OH-terminated amorphous SiO2 (4.1 OH nm⁻²), reaction O-H* + MoCl5 → O-MoCl4* + HCl at a full inhibitor layer of butyltrihydroxysilane (bound by Si(nBu)(OH)3 + H* → SiC4H11O2* + H2O; 2.8 per nm²), 1.45 nm² cell | r²SCAN+rVV10 (remark: one patch of a glass that a learned potential made; the slab has a lower form) | Bader charge of the reacting O atom at the transition state: -1.37 e | Bader charge of the reacting H atom at the transition state: 0.50 e | Bader charge of the reacting Mo atom at the transition state: 2.18 e | Bader charge of the reacting Cl atom at the transition state: -0.46 e